Within DFT (r2SCAN), an In atom (with a share of the trapped electrons; neighbours O at 2.05, 2.13, 2.26 and 2.32 Å; nearest metal In at 2.76 Å; 2.5 Å from the defect) at interstitial H (charge -1; as a hydroxyl; nearest metals In at 2.5 Å, In at 2.5 Å, In at 2.8 Å, Zn at 2.8 Å and In at 3.0 Å) in InGaZnO4 (amorphous, quench rate = 270 K/ps) (remark: such values missed their lab check, which had only other elements; a learned potential made the glass; metals trap two of the electrons, and in HSE06 such forms are almost never as stable as charge +1) is found to have a nuclear quadrupole interaction constant C_Q(¹¹⁵In) of 271 MHz and a η (EFG) of 0.84.